* (100) surface of LiF, ligand transfer F* + Al(CH3)2(OCH3) → OCH3* + AlF(CH3)2, which hands OCH3 to a top Li atom (originally bonded to 5 F), 1.18 nm² supercell: r²SCAN+rVV10 r(O-Li) at the TS, bond formed 2.10 Å, r(Al-F) at the TS, bond formed 1.94 Å, r(Al-O) at the TS, bond broken 2.01 Å, F–Li separation at the saddle point (shortest of 5 bonds broken in the reaction) 1.95 Å, F–Li separation at the saddle point (longest of 5 bonds broken in the reaction) 3.52 Å, lower-bound estimate of the imaginary harmonic frequency at the transition state 59 cm-1